crystal  symmetry  case  method  result
SnIn2GeP4  No. 42  neutral v_Ge center, calculated in a cell of 32 atoms  DFT (LDA)  density of states within about 0.4 eV of the Fermi energy 0.164 states/eV per atom
Zr3NiCu2Al3  No. 157  Ag_Cu center, sublattice concentration 1/6  DFT-r2SCAN  substitutional energy 0.75 eV